| Crystal | Symmetry | Case | Functional | Remark | Result |
|---|---|---|---|---|---|
| HZO | Pc | gallium incorporated on the hafnium sublattice adjacent to titanium incorporated on the hafnium sublattice, polar orthorhombic phase, Hf and Zr in alternate (001) planes, charge 0, spin 1/2, about C1 symmetry, nucleus: Zr with 7 O at 2.03 to 2.25 Å, 2.18 Å from the atom with the most spin | r2SCAN on HSE06 geometries | not checked against measurements; a lower, rearranged state exists | ⁹¹Zr nuclear quadrupole coupling constant (NQCC) -23.5 MHz |
| β-gallium oxide | - | molybdenum incorporated on the gallium sublattice, Ga site type: 6 × O at mean 2.00 Å, spin polarization 0 μB at q = +3 and 1 μB at q = +2, metastable minimum used for q = +3 | DD-r2SCAN | such values missed their lab check | lattice relaxation energy in charge state +3, starting from the relaxed structure of charge state +2 1.14 eV; Huang–Rhys factor S for relaxation in charge state +3 from the geometry of charge state +2 30; ħω_eff, charge state q = +3, along the +3/+2 configuration coordinate 32 meV; lattice relaxation energy in charge state +2, starting from the relaxed structure of charge state +3 1.21 eV; Huang–Rhys factor S for relaxation in charge state +2 from the geometry of charge state +3 32; ħω_eff, charge state q = +2, along the +3/+2 configuration coordinate 32 meV |
| indium zinc oxide (amorphous, 5 In per 1 Zn) | - | O atom (bonded to 3 In; to 4 In without the defect; 2.02 Å from the defect) at an O vacancy holding one H (charge +1; as H on metal; the missing O was bonded to 3 In; nearest metals In at 1.9 Å, In at 2.0 Å, In at 2.1 Å, Zn at 3.5 Å and In at 3.5 Å) | r2SCAN | not checked against measurements; a learned potential made the glass; without the cell's charged background, about 0.2 eV higher per unit of positive charge; with the core hole its sign may differ | initial-state contribution to the O 1s binding energy shift from the average over O atoms in the defect-free film -0.31 eV; O 1s binding energy shift without final-state effects, relative to the same atom in the absence of the defect -0.37 eV |
| ruthenium | Fm-3m | constant hydrostatic P = 8 GPa, tension ∥ [100], other σij relaxed, σ and ε referenced to the state under P alone | r2SCAN | past the first instability in r2SCAN | volume change at 10% tensile strain 4.2 %; volume change at 12.5% tensile strain 5.4 %; volume change at 15% tensile strain 6.8 %; volume change at 17.5% tensile strain 8.0 %; volume change at 20% tensile strain 9.2 %; volume change at 22.5% tensile strain 10.3 % |
| otherwise clean GaAs(111)B-2×2 | - | reaction C2H5* → H* + C2H4(g) (β-hydride elimination; the group's β H atom goes to a surface As atom that is bonded to its site) at two atoms of one trimer (As-C2H5 and bare As), 1.66 nm² surface cell | r2SCAN+rVV10 | other bonds change too; the saddle covers only part of the step; the surface rearranged as it relaxed | transition-state interatomic distance of the H–As bond made in the reaction 1.72 Å; TS bond length of the C–H bond that is cleaved 1.49 Å; TS bond length of the shorter of the two As–C bonds that are cleaved 3.55 Å; R(As-C) in the transition-state geometry, longer of the two bonds broken 3.90 Å; lower bound on the imaginary frequency of the transition state 1140 cm-1 |
| protonolysis reaction Mo(CH2CHCH2)4(g) + HI(g) → Mo(CH2CHCH2)3I(g) + CH3CHCH2(g) | - | - | ωB97M-V//ωB97X-D3(BJ) | this method missed its lab check on activation energies | enthalpy of the singlet transition state for step 2 of 2 relative to the separated reactants at 298 K 27.4 kJ mol⁻¹ |
| anatase titanium dioxide | I41/amd | sulfur–vacancy pair moving on the oxygen sublattice, path: the lowest for long-range travel, charge +2 | HSE06 | a rival form or path lies close; not checked against measurements | lowest principal value of the migration dipole tensor, P_saddle − ⟨P_ground⟩ with the ground state averaged over its orientations (positive when it dilates the lattice) -3.3 eV; middle eigenvalue of ΔP = P_saddle − ⟨P_ground state⟩, with ⟨ ⟩ the average over orientations (positive for lattice expansion) 4.6 eV; largest eigenvalue of ΔPij = Pij(saddle) − ⟨Pij(ground state)⟩ averaged over orientations (positive for lattice expansion) 7.6 eV |
| cubic Y2O3 | Ia-3 | Ca on Y's site next to interstitial H, charge 0, C1 symmetry, local vibrational mode: the 2nd highest of 3, a bend or wag of H across its bond to O | RPBE at r2SCAN's lattice | - | ω_harm 939 cm-1 |
| surface step Al(C2H5)I2* → AlI2* + C2H5* on Al-terminated ZrAl3(110) with the D0₂₃ structure | - | - | rev-vdW-DF2 | this method missed its lab check; the saddle has no imaginary mode on a rigid slab | forward barrier Ea,fwd, referenced to the adsorbed reactant 0.23 eV; Ea,app (from the gas-phase reactant) -1.97 eV |
| the gas-phase protolysis AlH(CH3)2 + CH3CH2OH → AlH(CH3CH2O)(CH3) + CH4 | - | - | ωB97X-D3(BJ) | - | Al-O bond length in the first product (bond formed by the reaction) 1.70 Å; MBO of the newly formed Al–O bond in product 1 1.16; first product's Hirshfeld charge on aluminum 0.58 e; r_H–C (new bond in product 2) 1.10 Å; H–C Mayer bond order in the second product (new bond) 1.00 |
| amorphous BN (sp²-bonded) containing one interstitial Ni atom | - | charge state q = +2, lowest-energy site per supercell, averaged over supercells | r2SCAN | the glass is a bond-switching model | net Bader charge of Ni 1.01 e; M_tot 1.3 μ_B |
| indium zinc oxide (amorphous, 1 In per 3 Zn) | - | O atom (bonded to 2 In and 2 Zn; 3.53 Å from the defect) at interstitial H (charge +1; as a hydroxyl; nearest metals Zn at 2.3 Å, Zn at 2.4 Å, Zn at 2.5 Å, Zn at 2.8 Å and In at 3.3 Å) | LAK on r2SCAN geometries | such values missed their lab check; a learned potential made the glass; includes a lasting rearrangement of the glass | C_Q (e²qQ/h) of ¹⁷O 2.75 MHz |
| AlN(10-10) with 1 ML of OH on Al and 1 ML of H on N (1 ML = one per top-layer atom of that element) | - | F atom (in F6W; bonded to W, and to Al of the surface; one of 2 alike) of reacted WF6 (turned into F6OW (with O from the slab, on Al)), θ = 1.08 nm⁻² | PBEsol ΔSCF on r2SCAN+rVV10 geometries | its lab check passed, but had no case like this; the surface is metastable, as it has a lower form; other products may be lower | EB(F 1s) (adsorbate-free surface E_vac = 0, calibrated to one experimental line) 690.43 eV |
| diamond cubic Si | Fd-3m | Ga on Si's site next to interstitial Mn, charge 0, spin 2, about Cs symmetry, nucleus: Si with 4 Si at 2.33 to 2.36 Å, 4.82 Å from the atom with the most spin, mean of 2 alike | PBEsol on HSE06 geometries | the isotropic part lacks core polarization | ²⁹Si isotropic hyperfine coupling constant -5.21 MHz; axial spin-dipolar term b of the ²⁹Si A-tensor (A∥ = a_iso + 2b) -1.15 MHz |
| am-Ta2O5 with a surface OH concentration of 4.7 per nm² | - | C atom (in C4H10AlO; bonded to H, O and 2 C) of the adsorbed product of the step O-H* + AlMe2(OiPr) → O-AlMe(OiPr)* + CH4, θ = 0.79 nm⁻² | r2SCAN ΔSCF on r2SCAN+rVV10 geometries | not checked against measurements; one small patch, and a learned potential made the glass; the surface is metastable, as it has a lower form; the product may have lower forms | C 1s CLS (zero at C attached to H, O and 2 C in gas-phase Me2AlOiPr) -1.09 eV; initial-state part of the C 1s shift (relative to C bonded to H, O and 2 C in gaseous AlMe2(OiPr)) -0.23 eV; screening contribution to the C 1s CLS vs. C bonded to H, O and 2 C in gas-phase Me2AlOiPr -0.86 eV |
| 3C-SiC | F-43m | interstitial Si, net spin 1 μB at charge +3 and 2 μB at charge +2 | r2SCAN | the spin is unsure; depends on the cell's size; this method missed its lab check | (2+/3+) level relative to the valence band maximum 1.26 eV; (2+/3+) level's depth below the conduction band minimum 0.46 eV |
| clean (100) surface of germanium with p(2×2) ordering of buckled dimers | - | surface Ge atom (bonded to 3 Ge, and to N of the adsorbate; 0.4 Å below the adsorbate-free surface's top heavy atom) beside the adsorbed product of the step ZrCp(NMe2)3 → Zr(C5H5)(NMe2)2* + NMe2*, θ = 0.78 nm⁻² | r2SCAN+rVV10 | the product may have lower forms | smallest bond length d(Ge–Ge) 2.46 Å; longest Ge–Ge bond length 2.54 Å; Ge(surface)-N(adsorbate) bond distance 1.88 Å |
| H interstitial in the interfacial region of amorphous SiO2 on the (010) surface of β-Ga2O3 | - | host a-SiO2, depth from interface 2: 1.6 Å, bonded neighbors: 1 O at q = +1, 1 Ga at q = -1 | r2SCAN | one site in one model; includes a wider rearrangement of the stack; the H stays a proton, with its electrons on the stack's own atoms; its depth differs with its charge; the same calculation in HSE06 missed its lab check | U_eff = E(q+1) + E(q−1) − 2E(q) at q = 0 -2.02 eV |
| dissociation of adsorbed HCOOH to adsorbed HCO and OH on the Mo(321) surface with (CH3)3CN preadsorbed at a coverage of 3.0 nm⁻² | - | surface cell area 1.67 nm² | optB88-vdW//rev-vdW-DF2 | not checked against measurements; the layer rearranges into a lower form than its reference; the layer has a lower arrangement that the search missed; the search may have missed a lower arrangement of the layer | reaction energy at infinite separation of the adsorbed species -1.80 eV |
| gaseous Sc(Me-amd)CpCl | - | Me-amd: N,N'-dimethylacetamidinate | ωB97X-D3(BJ) | - | dipole moment 5.25 D |
| shorted capacitor of wurtzite Al0.67Sc0.33N (0001) on Pt(111) and under Hf-ended HfN(111) | - | 8 cation planes thick, ordered alloy with zigzag chains of the rarer cation, fcc Pt and rock-salt HfN strained to fit the film, abrupt single-domain model, polarized toward the top interface, planes counted from the interface that the polarization points away from | r2SCAN+rVV10 | not checked against measurements | average cation charge from Bader analysis in cation layer 7 2.22 e; average cation charge from Bader analysis in cation layer 8 1.51 e |
| hydrogen interstitial (H_i) in amorphous In-Sn oxide with In:Sn = 1:1 | - | mean across sites | r2SCAN | a learned potential made the glass; not checked against measurements; the RPA puts such levels lower in energy; some of its traps are shallow in r2SCAN, and may ionise in a larger cell | (-/+) level's depth below the conduction band minimum -1.10 eV; E_CBM − ε(+1/-1), with any energy-lowering hop made in each charge state -1.12 eV |
| free-standing HfO2 slab (parent phase: polar orthorhombic Pca21, orientation: (111), cation layers: 6) | - | polar axis c, with 1 × (OH⁻ added on the positive face and H⁺ added on the negative face), doped with 1 Al for Hf and 1 interstitial H per 45 Å² cell, dopants in the outermost cation layer at the polarization's negative face | r2SCAN+rVV10 | not checked against measurements; includes a lasting rearrangement of the host; sensitive to the arrangement of H | dopant-induced shift in the vacuum-level step ΔE_vac (P+ surface minus P− surface) -0.76 eV |
| hydroxylated alpha-phase Al2O3 (0001) with 15.3 × 10¹⁴ bridging OH groups per cm² | - | adsorbed product of the step W(CO)6 → W(CO)5* + CO, θ = 0.73 nm⁻² | r2SCAN on r2SCAN+rVV10 geometries | the product may have lower forms | adsorbate-induced VL shift vs. the surface before adsorption 1.24 eV |
| zirconium nitride | Fm-3m | vacancy-mediated iron diffusion, N-substitutional, in a pair with V_N, rich limits at Δμi = 0 or zero vacancy formation energy, whichever is reached first, without other compounds | RPBE on r2SCAN geometries | the same calculation in r2SCAN missed its lab check; diffusion in real samples may be far faster | Ea for diffusion, equilibrium cv, Zr-rich 2.47 eV; Ea for diffusion, equilibrium cv, N-rich 4.44 eV |
| amorphous InGaZnO_x (In/Ga/Zn molar ratio 1/2/1) | - | Ga atom (bonded to 5 O; 3.17 Å from the defect) at interstitial H (charge +1; as a hydroxyl; nearest metals Ga at 2.4 Å, Ga at 2.5 Å, Zn at 2.9 Å, In at 3.1 Å and Ga at 3.2 Å) | LAK on r2SCAN geometries | such values missed their lab check; a learned potential made the glass | ⁷¹Ga QCC (C_Q) -21.6 MHz |
| hafnon (hafnium silicate) | - | zinc incorporated on the hafnium sublattice, net magnetization 1 μB (q = -1), 0 μB (q = -2) | HISS | one charge is never the lowest (negative U); the carrier changes its orbital on the way; such barriers missed their lab check, and real ones can be far lower | Marcus hole-capture barrier, q = -2 0.01 eV |
| Ni3Si | Pm-3m | Na migration by the vacancy mechanism, on Ni's site, paired with a vacancy of Ni, rich limits set by the pure elements or spontaneous vacancies, ignoring other compounds | RPBE on r2SCAN geometries | the same calculation in r2SCAN missed its lab check; an upper bound; diffusion in real samples may be far faster | Ea for diffusion, equilibrium cv, Ni-rich 2.09 eV; Ea for diffusion, equilibrium cv, Si-rich 1.53 eV |
| indium gallium oxide (amorphous, 1 In per 1 Ga) | - | O atom (bonded to 1 In and 3 Ga; 2.93 Å from the defect) at an O vacancy with one H 3.3 Å away (charge -1; as H on metal; the missing O was bonded to 1 In and 2 Ga; the metals nearest to the vacant site are In at 1.5 Å, Ga at 1.7 Å, Ga at 2.7 Å, Ga at 3.5 Å and In at 3.7 Å) | r2SCAN | not checked against measurements; a learned potential made the glass; metals trap two of the electrons, and in HSE06 such forms are almost never as stable as charge +1; without the cell's charged background, about 0.2 eV higher per unit of positive charge; with the core hole its sign may differ | initial-state contribution to the O 1s binding energy shift from the average over O atoms in the defect-free film 0.12 eV; O 1s binding energy shift without final-state effects, relative to the same atom in the absence of the defect 0.15 eV |
| amorphous Ga-Zn oxide (Ga:Zn = 5:1) | - | Ga atom (bonded to 4 O; 3.81 Å from the defect) at an O vacancy with two H 2.7 and 4.2 Å away (charge +2; as one H on metal and a hydroxyl; the missing O was bonded to 3 Ga; the metals nearest to the vacant site are Ga at 2.0 Å, Ga at 2.1 Å, Ga at 2.4 Å, Ga at 2.8 Å and Ga at 3.4 Å) | r2SCAN | such values missed their lab check; a learned potential made the glass | ⁷¹Ga QCC (C_Q) 6.3 MHz; ηQ 0.88 |
| Sc-doped, O-deficient Pca2_1 ZrO2 with Sc on 6.25% of cation sites and O vacancies on 1.56% (charge-compensating) plus 3.12% (uncompensated) of the O sites | - | σ = 0, single SQS configuration, Zr30Sc2O61 | HSE06 on r2SCAN+rVV10 geometries | not checked against measurements | calculated Eg (counting any defect levels) 1.95 eV |
| amorphous InGaZnO_x (In/Ga/Zn molar ratio 2/3/1) | - | O atom (bonded to 2 In and 2 Ga at 1.89 to 2.42 Å), melt-quench model no. 5, without defects | HSE06 on r2SCAN geometries | such values missed their lab check; a learned potential made the glass | C_Q (e²qQ/h) of ¹⁷O -3.75 MHz |